Calculated properties

When Y4RhIr2 (R-3m, No. 166) is calculated with DFT (r2SCAN), the field gradient Vzz (Ir) is -0.90 ×10²¹ V/m², the field gradient's asymmetry (Ir) is 0.00, the quadrupole coupling size (Ir) is 17.7 MHz and the highest NQR line (Ir) is 8.87 MHz.
When Pb2ZrTiO6(100) [perovskite (110)] on rhombohedral BaTiO3(11-20) is calculated with r²SCAN+rVV10 with HSE06 band edges (remark: this method missed its lab check), the conduction offset (film less substrate) is 0.15 eV.
We ran HSE06+SOC on BaYCuTeSe2 (Cmcm, No. 63) and found that its undoped Seebeck coefficient (a, 600 K) is 29 μV/K.
We ran DFT (r2SCAN) on SrIrSn2Ge (I4mm, No. 107) and found that its quadrupole coupling size (Ir) is 40.1 MHz and its highest NQR line (Ir) is 20.0 MHz.
We ran r²SCAN with HSE06 band edges on a Gd5Si3 contact to β-Ga2O3(-201) (remark: this method failed its lab check; 4f levels left out) and found that its electron barrier is -0.48 eV and its hole barrier is 4.66 eV.
When the oxygen self-interstitial in ScNbO4 (Pnc2, No. 30) (in the growth limit that most favours this defect) is calculated with r²SCAN with HSE06 band edges, the formation energy with Fermi level at valence band top (charge +2) is 0.34 eV.
When Nb2O5 (P212121, No. 19) is calculated with DFT (r2SCAN), the rms displacement along one axis at 298 K (Nb) is 0.074 Å and the rms displacement along one axis at 298 K (O) is 0.099 Å.
We ran DFT (r2SCAN) on Ce4TiO4Se4 (C2/m, No. 12) and found that its mean Bader charge (Ce) is 2.03 e, its mean Bader charge (Ti) is 1.89 e, its mean Bader charge (O) is -1.31 e and its mean Bader charge (Se) is -1.20 e.
We ran hybrid DFT (HSE06) on a fluorine dopant on a selenium site in Cu2CdSnTeSe3 (Cm, No. 8) (on the 2a site, fractional coordinates 0.88, 0, 0.77) (remark: further charges may be stable) and found that its transition level above valence band (+1/-1) is 0.52 eV and its transition level below conduction band (+1/-1) is 0.08 eV.
We ran DFT (r2SCAN) on Mg2Zr2Ag (I4/mmm, No. 139) and found that its electrons outside the atoms per formula unit is 0.13.
We ran r²SCAN+rVV10 on Ba6Pd2As (C2/m, No. 12) and found that its field gradient Vzz (As) is 2.00 ×10²¹ V/m², its field gradient's asymmetry (As) is 0.86, its quadrupole coupling size (As) is 15.1 MHz and its highest NQR line (As) is 8.42 MHz.
When the 197Au Mössbauer effect in MnPd2Cu2Au (Pmc21, No. 26) is calculated with DFT (r2SCAN), the quadrupole splitting (Au) is 1.07 mm/s, the field gradient Vzz (Au) is 8.76 ×10²¹ V/m² and the field gradient's asymmetry (Au) is 0.98.
When Sc3Mg2Co (Cmmm, No. 65) is calculated with DFT (r2SCAN), the mean spins by Hirshfeld partitioning (Co) is 0.58 μB.
When MnSc2Se4 (C2/m, No. 12) is calculated with r²SCAN+SOC, the magnetic anisotropy constant is 0.038 MJ/m³ and the magnetic anisotropy energy is 0.038 meV per magnetic atom.
When Ba3Rh(CN)3 (P63/m) (at 300 K) is calculated with DFT (r2SCAN), the median free path (heat carriers) is 25 nm and the median lifetime (heat carriers) is 12 ps.
When a hydrogen interstitial in Cu2MgGeTe4 (I-42m, No. 121) is calculated with hybrid DFT (HSE06), the transition level above valence band (+1/-1) is 0.49 eV and the transition level below conduction band (+1/-1) is 0.39 eV.
We ran DFT (r2SCAN) on NaO3 (Imm2, No. 44) and found that its rms displacement along one axis at 298 K (Na) is 0.147 Å and its rms displacement along one axis at 298 K (O) is 0.158 Å.
We ran DFT (r2SCAN) on YAu2Al3 (P6/mmm, No. 191) and found that its field gradient Vzz (Au) is -17.7 ×10²¹ V/m², its field gradient's asymmetry (Au) is 0.00, its quadrupole coupling size (Au) is 234 MHz and its highest NQR line (Au) is 117 MHz.
When La2Ir (P42/mnm, No. 136) is calculated with DFT (r2SCAN), the field gradient Vzz (La) is 6.17 ×10²¹ V/m², the quadrupole coupling size (La) is 30.7 MHz, the highest NQR line (La) is 6.41 MHz, the field gradient Vzz (Ir) is -17.6 ×10²¹ V/m² and the field gradient's asymmetry (Ir) is 0.75.
When Hf2ZrIrCu2Al3 (Amm2, No. 38) is calculated with DFT (r2SCAN), the field gradient's asymmetry (Hf) is 0.27.
We ran DFT (r2SCAN) on CsAuI4O12 (P-1, No. 2) and found that its quadrupole coupling size (Au) is 52.1 MHz and its highest NQR line (Au) is 27.7 MHz.
When holes in rucklidgeite (PbBi2Te4) (R-3m) is calculated with r²SCAN+SOC (remark: The undoped crystal's own electrons and holes change the coefficient by 10 μV/K or more up to 10¹⁹ per cm³ at 300 K, up to 10²⁰ at 600 K and up to 10²⁰ at 900 K, and the second set's often at heavier doping and lower temperature too. Those values hang on the gap, and on giving electrons and holes the same relaxation time. r2SCAN usually makes a gap too narrow. HSE06 gives these bands a gap of 0.11 eV), the Seebeck coefficient at 600 K (doping 1e+21 per cm³) is 81 μV/K.
We ran DFT (r2SCAN) on La2MnIr2 (Immm, No. 71) and found that its field gradient's asymmetry (La) is 0.21.
We ran r²SCAN with HSE06 band edges on a tantalum dopant on a titanium site in hexagonal BaTiO3 (lattice site 2a (0 0 0), growth environment most favourable for its incorporation) (remark: further charges may be stable; The perfect crystal gains by a distortion that a defect or a carrier set off in another calculation, so it is probably unstable at 0 K, and these numbers are for the undistorted form) and found that its formation energy with Fermi level at valence band top (charge 0) is 0.19 eV.
When a pair made of a fluorine dopant on an oxygen site and a phosphorus dopant on a germanium site in alpha-quartz GeO2 is calculated with hybrid DFT (HSE06) (remark: F_O–P_Ge(0) has rearranged away from the named sites; shallow levels aren't counted), the lowest stable charge is 0 e.
When Ba2NbO4 (P21/c) is calculated with DFT (r2SCAN), the net moment is 0.00 μB per atom.
When ScPtSi2 (Pnma, No. 62) is calculated with DFT (r2SCAN), the field gradient Vzz (Pt) is 1.96 ×10²¹ V/m² and the field gradient's asymmetry (Pt) is 0.98.
We ran DFT (r2SCAN) on Bi6IrO12 (R-3, No. 148) and found that its field gradient Vzz (Ir) is 4.50 ×10²¹ V/m² and its field gradient's asymmetry (Ir) is 0.00.
We ran r²SCAN+rVV10 on Rb4AuH2F (P2/m) and found that its field gradient Vzz (Au) is 4.35 ×10²¹ V/m², its field gradient's asymmetry (Au) is 0.31, its quadrupole coupling size (Au) is 57.6 MHz and its highest NQR line (Au) is 29.2 MHz.
We ran DFT (r2SCAN) on SrCa4Zn (P4/mmm, No. 123) and found that its states at Fermi level is 0.64 per eV per atom and its unenhanced Sommerfeld coefficient is 9.00 mJ/(mol K²).
When Na2CrVSe4 (P2/m, No. 10) is calculated with r²SCAN+SOC, the orbital moments (spins along [0.38 0 1], Cr) is 0.004 μB, the orbital moments (spins along [0.38 0 1], V) is -0.044 μB and the orbital moments (spins along b, Cr) is -0.001 μB.
When Sr2GaTaO6 (I4/m) (at 300 K) is calculated with DFT (r2SCAN), the four phonon percent of heat carrying phonons scattering is 14 and the tunnelling percent of conductivity is 18.